{"compound": "beta-Ga2O3", "space_group": "C2/m", "system": "Ge on Ga's site next to N on O's site, charge 0, at a 4-fold site of Ga and a 4-fold site of O, Cs symmetry", "method": "PBEsol at r2SCAN's lattice", "nitrogen–germanium bond distance in the defect center [Å]": 1.794}